DFT results

## Aurivillius-phase SrBi2Ta2O9 (Cmc21), B on Sr's site
DFT-r2SCAN results
Bader charge of the B atom (defect charge +1): 2.39 e